## wurtzite-structure Al0.75Sc0.25N with 6.25% cation-site occupancy by zirconium and 2.08% charge-compensating metal-site vacancies, zero stress, one Al32Sc12Zr3N48 SQS supercell, coherent switching path through the planar layered-hexagonal structure
r²SCAN results
remark: not checked against measurements
activation barrier for ferroelectric switching: 96.7 meV per formula unit
ΔE(reversed − initial), same dopant site occupancy: 9.2 meV per formula unit
P_s = ΔP/2 along the c axis: 102.4 μC/cm2

## H2 adsorbed on Rh(111) precovered with 2.5 (EtCp) per nm², 1.57 nm² cell
rev-vdW-DF2 results
remark: an adsorbed state may be short-lived; it may split as it lands
intramolecular H–H bond length of the adsorbed species: 0.75 Å

## cyclo[C(CH2CH3)(SiCl2)CHCHCHCH] adsorbed on δ-phase Ni2Si(100) with Ni termination (axes b < a < c)
rev-vdW-DF2 results
longest Si–Cl bond in the adsorbed species: 2.24 Å

## β-silicon nitride in P63/m, C_Si-C_Si complex, charge -4, C1 but nearly Cs symmetry, local vibrational mode: the 5th highest of 5 found about its light atoms, in a phonon gap
r²SCAN results
remark: its lab check passed, but had no case like this; the structure may be metastable in r2SCAN; further local modes may be missing; may lie within the host's longitudinal optical band
ν_harm: 754 1/cm

## indium gallium zinc oxide in R3m, Si_Zn center, ordered approximant, net defect charge +2 e, 1×10²⁶ defects/m³, e-ph scattering omitted
HSE06 (partly with r²SCAN force constants) + T-matrix and Boltzmann transport results
remark: the same calculation in r2SCAN missed its lab check on dopants that give free carriers; the real, disordered material conducts heat much less well
average inverse relaxation time for phonon-defect scattering at 0.5 THz (mass term only): 0.0015 ns⁻¹
average inverse relaxation time for phonon-defect scattering at 1 THz (mass term only): 0.025 ns⁻¹
average inverse relaxation time for phonon-defect scattering at 1.5 THz (mass term only): 0.13 ns⁻¹
average inverse relaxation time for phonon-defect scattering at 2 THz (mass term only): 0.44 ns⁻¹
average inverse relaxation time for phonon-defect scattering at 3 THz (mass term only): 5.1 ns⁻¹
average inverse relaxation time for phonon-defect scattering at 4 THz (mass term only): 17 ns⁻¹

## 91° (9 -1 2)/(0 1 -5) asymmetric grain boundary in C11b MoSi2
PBEsol + Landauer transport results
remark: the same calculation in r2SCAN missed its lab check on pure metals' clean boundaries; sensitive to the cell, as the crystal has few channels
RA product: 18.9 fΩ m²
average probability that an electron coming from the (9 -1 2) grain is reflected: 68.7 %
average probability that an electron coming from the (0 1 -5) grain is reflected: 75.1 %
conductance per area from the Landauer formula: 0.03804 ×10¹⁵ S/m²

## gas-phase dissociation BCl3(py) → BCl3 + pyridine, py: pyridine
r²SCAN-D4//ωB97X-D3(BJ) results
remark: not checked against measurements
dissociation energy at 0 K: 1.11 eV

## Ir(111)-(2×2) with 0.25 ML of O in fcc sites, intact adsorbed benzotriazole, 0.98 nm⁻² coverage
r²SCAN on r²SCAN+rVV10 geometries results
work function Φ of the adsorbate/substrate system: 4.22 eV